## Se$_4$Ti$_5$ (space group I4/m, #87), (001) facet, t$_{film}$ = 6.9 Å
BEEF-vdW results
remark: doubtful: it includes the strain energy of another functional's geometry
surface energy: 1.29 J/m2

## Mg3ZnN (space group Pm-3m)
HSE06 hybrid DFT results
theoretical band gap: 0.00 eV

## tantalum diarsenide (TaAs$_2$) (space group C2/m, #12), zirconium dopant on a tantalum site (Zr$_{\mathrm{Ta}}$), x_Zr = 10%
GGA-PBEsol results
theoretical gap between filled and empty levels: 0.000 eV

## Cs$_4$O$_4$Rh (space group I4/m, #87), (100) facet, t$_{film}$ = 12.9 Å
r2SCAN+D3(BJ) results
remark: not the ground state
largest spin moment on one atom: 1.468 μB

## chalcopyrite copper indium telluride, rhodium dopant on an indium site (Rh$_{\mathrm{In}}$), substitution level 1/8
r2SCAN meta-GGA results
theoretical gap between filled and empty levels: 0.000 eV

## PtRu$_3$ (space group P6$_3$/mmc, #194), copper dopant on a ruthenium site (Cu$_{\mathrm{Ru}}$), substitution level 1/18
HSE06 hybrid DFT results
density of states within about 0.4 eV of the Fermi level: 0.772 states/eV per atom

## AlNb$_3$Ru$_4$ (space group P4/mmm, #123), (110) facet, t$_{film}$ = 10.8 Å
r2SCAN meta-GGA results
surface energy: 2.22 J/m2

## YAlC (space group Cmcm), (110) surface, 16.2 Å film
r2SCAN meta-GGA results
theoretical band gap: 0.00 eV